compound, system, functional, remark, result
amorphous InGaZnO4 of low density (5.24 g/cm³), "O atom (bonded to 1 In, 1 Ga and 1 Zn; 3.63 Å from the defect) at an O vacancy (charge 0; the missing O was bonded to 2 In and 2 Zn; nearest metals In at 1.8 Å, In at 2.2 Å, Zn at 2.5 Å and Zn at 2.6 Å)", r²SCAN, not checked against measurements; a learned potential made the glass; with the core hole its sign may differ, "O 1s binding energy shift in the initial-state approximation, relative to the O mean in the pristine film 0.48 eV; change in the atom's initial-state O 1s binding energy on introducing the defect -0.15 eV"
"polar orthorhombic (Pca21) Hf0.5Zr0.5O2 with Y on 3.12% of the cation sites, Ga on 3.12% of the cation sites and compensating vacancies on 1.56% of the O sites", "stress-free, one quasi-random Hf15Zr15YGaO63 cell, uniform polarization reversal with the polar and spacer layers swapping roles", r²SCAN, not checked against measurements, "ΔE(reversed − initial), same dopant site occupancy 12.5 meV per formula unit; half the switched polarization along c 46.4 μC/cm2"